CsKNa2Zn4P4 in I4mm; PET-OMAD-S (machine-learned potential); shear modulus (Hill average) 14.85 GPa; Young's modulus (Hill average) 37.35 GPa; elastic constant C11 66.36 GPa; elastic constant C12 25.38 GPa; elastic constant C13 10.86 GPa; elastic constant C33 29.01 GPa
InAuGeS4 in I-4, #82; MACE-MPA-0+D3(BJ) (machine-learned potential); shear modulus (Hill average) 7.93 GPa; Young's modulus (Hill average) 22.39 GPa; elastic constant C11 54.07 GPa; elastic constant C12 28.03 GPa; elastic constant C13 42.96 GPa; elastic constant C33 61.18 GPa
Al3Ru2Nb in P4/mmm, #123; PET-OMat-S (machine-learned potential); shear modulus (Hill average) 95.26 GPa; Young's modulus (Hill average) 241.3 GPa; elastic constant C11 299.8 GPa; elastic constant C12 105.4 GPa; elastic constant C13 120.7 GPa; elastic constant C33 258.0 GPa
NbZr2B6 in R-3m, #166; PET-OMat-S (machine-learned potential); shear modulus (Hill average) 221.0 GPa; Young's modulus (Hill average) 510.6 GPa; elastic constant C11 556.6 GPa; elastic constant C12 57.23 GPa; elastic constant C13 147.7 GPa; elastic constant C33 408.1 GPa
RbCdCl3 in Pm-3m, on the lattice of RbMnCl3; MACE-MPA-0 (machine-learned potential); shear modulus (Hill average) 17.44 GPa; Young's modulus (Hill average) 46.92 GPa; elastic constant C11 90.00 GPa; elastic constant C12 30.89 GPa; elastic constant C44 12.07 GPa; Poisson's ratio (Hill average) 0.345
RuPt8 in I4/mmm; MACE-MPA-0 (machine-learned potential); shear modulus (Hill average) 72.91 GPa; Young's modulus (Hill average) 199.8 GPa; elastic constant C11 361.5 GPa; elastic constant C12 184.0 GPa; elastic constant C13 222.8 GPa; elastic constant C33 325.6 GPa
Ag2HgSiSTe3 in Cm; PET-MAD-S 1.6 (machine-learned potential); shear modulus (Hill average) 10.04 GPa; Young's modulus (Hill average) 26.88 GPa; Poisson's ratio (Hill average) 0.339; longitudinal speed of sound in a polycrystal 2.604 km/s; transverse speed of sound in a polycrystal 1.284 km/s; elastic Debye temperature 139.2 K
In2Ga3As2Bi3 in Imm2, #44; SevenNet-0 (machine-learned potential); shear modulus (Hill average) 12.88 GPa; Young's modulus (Hill average) 34.55 GPa; Poisson's ratio (Hill average) 0.341; longitudinal speed of sound in a polycrystal 2.898 km/s; transverse speed of sound in a polycrystal 1.422 km/s; elastic Debye temperature 150.2 K
Ga2HgPtBa in I-4m2, #119; PET-OMat-S (machine-learned potential); shear modulus (Hill average) 7.45 GPa; Young's modulus (Hill average) 21.27 GPa; elastic constant C11 78.79 GPa; elastic constant C12 18.78 GPa; elastic constant C13 47.05 GPa; elastic constant C33 59.83 GPa
CdTi2I4 in C2/m, #12; PET-OMat-S (machine-learned potential) (remark: doubtful: it relaxed to a cell whose proportions differ from the given one's by over 8%); shear modulus (Hill average) 5.68 GPa; Young's modulus (Hill average) 13.82 GPa; Poisson's ratio (Hill average) 0.215; longitudinal speed of sound in a polycrystal 1.864 km/s; transverse speed of sound in a polycrystal 1.123 km/s; elastic Debye temperature 110.3 K
RhTa4Si in I422, #97; MACE-MPA-0 (machine-learned potential); shear modulus (Hill average) 77.76 GPa; Young's modulus (Hill average) 212.1 GPa; elastic constant C11 380.1 GPa; elastic constant C12 219.6 GPa; elastic constant C13 200.8 GPa; elastic constant C33 339.5 GPa
SnAgPd2 in P4/mmm, #123; MACE-MPA-0 (machine-learned potential); shear modulus (Hill average) 34.83 GPa; Young's modulus (Hill average) 94.17 GPa; elastic constant C11 144.6 GPa; elastic constant C12 96.64 GPa; elastic constant C13 84.75 GPa; elastic constant C33 134.2 GPa
FeCo3Sc2 in P63/mmc, #194; SevenNet-l3i5 (machine-learned potential); shear modulus (Hill average) 37.16 GPa; Young's modulus (Hill average) 100.9 GPa; elastic constant C11 177.6 GPa; elastic constant C12 97.34 GPa; elastic constant C13 82.66 GPa; elastic constant C33 187.0 GPa
Ga2Mn4GeC in P-3m1, #164; SevenNet-l3i5 (machine-learned potential); shear modulus (Hill average) 41.76 GPa; Young's modulus (Hill average) 108.5 GPa; elastic constant C11 108.9 GPa; elastic constant C12 53.07 GPa; elastic constant C13 89.75 GPa; elastic constant C33 215.1 GPa
Zr2Ti2Si3GeTe4 in Pm; PET-MAD-S 1.6 (machine-learned potential) (remark: doubtful: it relaxed to a cell whose proportions differ from the given one's by over 8%); shear modulus (Hill average) 30.15 GPa; Young's modulus (Hill average) 71.52 GPa; highest zone-centre vibration of the computed cell 345.2 cm⁻¹; energy relative to the Fmm2 order 4.078 meV/atom; Poisson's ratio (Hill average) 0.186; longitudinal speed of sound in a polycrystal 3.629 km/s
IrKTe2 in R-3m, #166; MACE-MPA-0 (machine-learned potential); shear modulus (Hill average) 20.70 GPa; Young's modulus (Hill average) 53.00 GPa; elastic constant C11 98.81 GPa; elastic constant C12 30.79 GPa; elastic constant C13 22.20 GPa; elastic constant C33 44.59 GPa